Simulation summary

Crystal & Space group & Method & Result & expt. \\
\hline
orthorhombic CaHfO$_3$ & - & HSE06 hybrid DFT & calculated E$_g$ (direct) 6.15 eV; calculated band-gap energy (incl. SOC) 6.09 eV; ρ$_{calc}$ 6.96 g/cm3; formation energy ΔE$_{cp}$ relative to the most competing phases -34 meV per atom & - \\
CuGd$_2$Se$_4$Tl & Cmcm, No. 63 & HSE06 hybrid DFT & calculated E$_g$ (direct) 1.90 eV & - \\
BeCdS$_2$ & Pna2$_1$, No. 33 & HSE06 hybrid DFT & calculated E$_g$ (direct) 3.60 eV; calculated band-gap energy (incl. SOC) 3.58 eV & - \\
Al$_2$O$_6$Sr$_3$ & R3, No. 146 & HSE06 hybrid DFT & calculated E$_g$ (direct) 5.15 eV; calculated band-gap energy (incl. SOC) 5.07 eV & Al2O6Sr3 (Pa-3): band gap 6.3 eV \\